Computed values

crystal, symmetry, case, theory, remark, surface energy γ [J m⁻²]
SrZrPI(112̄0), R3m, 8.1 Å thick film, HSE12, doubtful: it includes the strain energy of another functional's geometry, 0.55
TiNbVIr, F-43m, "(110) surface, 13.1 Å film", HSE06, doubtful: it includes the strain energy of another functional's geometry, 2.59
Mo5Ag, P2/m, "(100) surface, 8.0 Å film", HSE06, doubtful: it includes the strain energy of another functional's geometry, 2.95
Y₂Sb(100), P4/nmm, 8.8 Å thick film, LDA, doubtful: it includes the strain energy of another functional's geometry, 1.23
In4AlP3Sb2, I-4m2, "(100) surface, 4.3 Å film", r2SCAN, -, 0.51
In5As2Sb3, Imm2, "(100) surface, 9.0 Å film", PBEsol, -, 0.46
Co₂PtNi₃(0001), R3̄m, 12.4 Å thick film, r2SCAN, -, 1.65
Sr2GeO4, P21/m, "(100) surface, 10.8 Å film", SevenNet-l3i5 (machine-learned potential), -, 0.59
Sr₃SeTe₂(001), Immm, 13.8 Å thick film, HSE06, -, 0.56
CaTiSb₂(112̄0), R3m, 4.0 Å thick film, r2SCAN, -, 0.59
MgZrSb₂(101̄0), P3̄m1, 3.5 Å thick film, r2SCAN+SOC, doubtful: it includes the strain energy of another functional's geometry, 0.93
Pb₄Se₃Te(001), P2₁/m, 10.1 Å thick film, r2SCAN, -, 0.34
Ni₇In₃(100), C2/m, 19.5 Å thick film, r2SCAN, -, 1.49
La₄As₂TeS(110), Imma, 15.3 Å thick film, BLYP, doubtful: it includes the strain energy of another functional's geometry, 0.38
YScFe₂CGe₂(010), Cm, 3.9 Å thick film, PBEsol, -, 2.07
MoPd3, R-3m, "(10-10) surface, 7.9 Å film", r2SCAN+rVV10+SOC, doubtful: it includes the strain energy of another functional's geometry, 2.40